DFT results

Fr<sub>2</sub>Na<sub>3</sub>Br<sub>5</sub>(010) surface (C2/m, no. 12) (7.0 Å slab) was studied in rMS-RPBEl, where its calculated E<sub>g</sub>^dir equals 4.091 eV. Within DFT (r2SCAN), orthorhombic copper germanate (Pmma, no. 51) (remark: not the ground state) is found to have a largest on-site spin moment of 0.713 μB.